formula; space group; case; functional; result
FeGe2; I4/mcm; point defect Bi_Ge, 1 in every 16 substituted; r²SCAN; "cell length a 6.020 Å; c-axis length 4.970 Å; mean distance between the dopant and its 15 nearest neighbours 3.023 Å; relative change in volume per atom 4.594 %"
TiWO5; Pmm2; Nb substituting for W, 12.5% Nb; GGA-PBEsol; D(E) averaged from about 0.4 eV below to about 0.4 eV above EF 0.207 states/eV per atom
Sc3SiTe2; C2/m; point defect Se_Te (site 2 of 3), 1 in every 12 substituted; GGA-PBEsol; energy of substitution -0.8 eV
Mg3Zn2Sn; P4/mmm; (1 1 0) slab, 7.0 Å slab; HSE06; theoretical band gap Eg 0.0 eV